First-principles data

| Formula | Symmetry | System | Functional | Interatomic distance of the Os-Os neighbours stretched most by the load at 14% strain in shear [Å] |
|---|---|---|---|---|
| Os (osmium) | P63/mmc, #194 | fully relaxed (0001)[1-100] shear deformation | r2SCAN meta-GGA | 2.988 |